First-principles data

monoclinic HfO₂ (P2₁/c, no. 14), Fe interstitial defect, charge +2, spin 2, about Ci symmetry, nucleus: O with 4 Hf at 2.17 to 2.28 Å, 2.57 Å from the atom with the most spin, mean of 2 alike
functional: r2SCAN on HSE06 geometries
remark: in a test radical the isotropic part was over 25% off the all-electron value
Fermi contact hyperfine coupling a_iso of ¹⁷O: -4.68 MHz
axial component of the ¹⁷O hyperfine tensor, (A∥ − A_iso)/2: -1.62 MHz

alpha-quartz SiO₂, Sn incorporated on the Si sublattice adjacent to an O monovacancy, charge -1, spin 1/2, about C1 symmetry, nucleus: O with 2 Si at 1.61 to 1.63 Å, 3.76 Å from the atom with the most spin
functional: PBEsol on HSE06 geometries
Fermi contact hyperfine coupling a_iso of ¹⁷O: -54.5 MHz
axial component of the ¹⁷O hyperfine tensor, (A∥ − A_iso)/2: -8.66 MHz
¹⁷O NQCC: -4.49 MHz
site spin magnetisation (Voronoi-cell integration): 0.059 electrons